Computed values

compound & system & functional & remark & mean O 1s ΔBE (initial state, same atoms, defective minus defect-free) [eV] \\
\hline
amorphous InGaZnO4 of low density (5.24 g/cm³) & 10 O atoms (those within 4 Å of the defect) at an O vacancy holding one H (charge +1; as H on metal; the missing O was bonded to 2 In and 2 Zn; nearest metals Zn at 1.7 Å, In at 2.3 Å, Zn at 2.4 Å, In at 2.8 Å and Zn at 4.3 Å) & DFT-r2SCAN & not checked against measurements; a learned potential made the glass; includes a lasting rearrangement of the glass; without the cell's charged background, about 0.2 eV higher per unit of positive charge & -0.38 \\